Simulation summary

SnAg₂Se₂Te (Cmc2₁) was studied in MACE-MPA-0 (machine-learned potential), where its lowest zone-center optical phonon frequency (negative if imaginary) equals 24.97 cm⁻¹.
Within PBEsol, RbCuF6 (R-3) is found to have a lowest zone-center optical phonon frequency (negative if imaginary) of 61.98 cm⁻¹.
Cu₃Ca₂As (R3̄m) was studied in PET-OMat-S (machine-learned potential), where its lowest zone-center optical phonon frequency (negative if imaginary) equals 82.53 cm⁻¹.
Pt₂NbIn (P4/mmm) was studied in PET-OMAD-S (machine-learned potential), where its lowest zone-center optical phonon frequency (negative if imaginary) equals 76.89 cm⁻¹.
UAgSn (P63/mmc) was studied in PBEsol, where its lowest zone-center optical phonon frequency (negative if imaginary) equals -37.19 cm⁻¹.
Within PET-OMat-S (machine-learned potential), Ga₃PdPt₂LaCa₂ (Amm2) is found to have a lowest zone-center optical phonon frequency (negative if imaginary) of 53.18 cm⁻¹.
Within HSE06, CuTa₂CS₂ (P3m1) is found to have a lowest zone-center optical phonon frequency (negative if imaginary) of 80.63 cm⁻¹.
Within PET-OMat-S (machine-learned potential), Sn₂Au₂Y (P4/nmm) is found to have a lowest zone-center optical phonon frequency (negative if imaginary) of -32.18 cm⁻¹.
Within PET-OMat-S (machine-learned potential), NiCuAg₂Co₂ (C2/m) is found to have a lowest zone-center optical phonon frequency (negative if imaginary) of 37.58 cm⁻¹.
InCuIrTa (F4̄3m) was studied in PBEsol, where its lowest zone-center optical phonon frequency (negative if imaginary) equals 106.1 cm⁻¹.
Within PET-OMAD-S (machine-learned potential), Pb2ZnSnS4 (R-3m) is found to have a lowest zone-center optical phonon frequency (negative if imaginary) of 36.47 cm⁻¹.
Within r²SCAN, Nb₂LiNaTe₄ (P3̄m1) is found to have a lowest zone-center optical phonon frequency (negative if imaginary) of 33.96 cm⁻¹.